Simulation summary

Crystal  Symmetry  Case  Theory  Remark  Result  observed
AgSeTeY  R-3m  -  r2SCAN  -  hole effective mass (harmonic mean over directions) 0.697 mₑ  -
Ba3S4Sn  P4/mmm  -  PBEsol  -  hole effective mass (harmonic mean over directions) 0.215 mₑ  -
Ga2S3  Cm  under uniaxial strain of +0.8% in the [001] direction  PBEsol  doubtful  hole effective mass (harmonic mean over directions) 1.044 mₑ  -
Cu4O5U  I4/m  -  PBEsol  doubtful  hole effective mass (harmonic mean over directions) 2.229 mₑ  -
CdHgMgS3  C2221  -  PBEsol  -  hole effective mass (harmonic mean over directions) 0.352 mₑ; energy difference ΔE with respect to the Imm2 ordered configuration 0.382 meV/atom  -
C4HN5  P21/c  under uniaxial strain of +1.5% in the [100] direction, other dimensions fixed  r2SCAN+D3(BJ)-ATM  -  hole effective mass (harmonic mean over directions) 6.284 mₑ; strain energy Es 0.165 meV/atom; axial stress under uniaxial loading (tensile positive) 0.290 GPa  -
Ag2AsCl6K  R-3  -  r2SCAN  doubtful  hole effective mass (harmonic mean over directions) 2.759 mₑ  -
Al3As4In3P2  P3m1  ε_biax = +1.5% in the (0001) plane  PBEsol  -  hole effective mass (harmonic mean over directions) 0.131 mₑ; strain energy Es 4.615 meV/atom; average in-plane stress (tensile positive) 1.984 GPa  -
Nb2NiO6  P-421m  -  N12  doubtful  hole effective mass (harmonic mean over directions) 4.218 mₑ  -
beta-OPb  Pbcm  ε_biax = +2.4% in the (100) plane  revTPSS  doubtful  hole effective mass (harmonic mean over directions) 2.077 mₑ  -
Al2GeMgN4  I-42m  -  mBJ  doubtful  hole effective mass (harmonic mean over directions) 0.922 mₑ  -
KNbO3  Amm2  +3% shear deformation between [001] and [100]  PBEsol  doubtful  hole effective mass (harmonic mean over directions) 1.583 mₑ  -
AgCNSe  Pnnm  +2.4% biaxial strain in (010), no Poisson relaxation  PBEsol  -  hole effective mass (harmonic mean over directions) 0.586 mₑ; strain energy Es 2.139 meV/atom; average in-plane stress (tensile positive) 0.728 GPa  -
HfO8W2  P-3m1  -  rev-vdW-DF2  doubtful  hole effective mass (harmonic mean over directions) 3.521 mₑ  -
Au3NaS2Se2Zr  Cmm2  -  r2SCAN  -  hole effective mass (harmonic mean over directions) 0.525 mₑ; median ħω of optical transitions 4.068 eV  -
In2RbSe4Tl  P-6m2  -  rSCAN  -  hole effective mass (harmonic mean over directions) 0.782 mₑ  -
Ga3In2N5  R3m  -  PBEsol  doubtful: the gap is so narrow that the bands may be inverted  hole effective mass (harmonic mean over directions) 0.159 mₑ  -
BGa4P5  R3m  at a pressure of 9 GPa  r2SCAN  -  hole effective mass (harmonic mean over directions) 0.246 mₑ  -
F6NO2V  Cmmm  -  LDA+U  doubtful: it relaxed to a cell whose proportions differ from the given one's by over 8%  hole effective mass (harmonic mean over directions) 4.591 mₑ  -
Ba2HgMoO6  I4/m  -  optB88-vdW  doubtful  hole effective mass (harmonic mean over directions) 0.737 mₑ  -
AsGa6P4Sb  C222  -  PBEsol  -  hole effective mass (harmonic mean over directions) 0.157 mₑ; GH 46.14 GPa; polycrystalline Young's modulus (Hill) 114.9 GPa; Poisson's ratio (Voigt–Reuss–Hill average) 0.245; Vickers hardness HV from an empirical formula 6.966 GPa  -
CI4  I-42m  -  rVV10  doubtful  hole effective mass (harmonic mean over directions) 0.845 mₑ  -
r-BN  R3m  at a pressure of 6 GPa  r2SCAN  doubtful  hole effective mass (harmonic mean over directions) 0.897 mₑ  -
wurtzite ZnTe  P63mc  -  LDA  -  hole effective mass (harmonic mean over directions) 0.192 mₑ  ZnTe (phase not stated): hole mass = 0.6 m_e (directional geometric average mass)